Simulation summary

Crystal; Symmetry; Functional; E_f [eV/atom]
RbFe2Te3; Cmcm; DFT-PBE; -0.4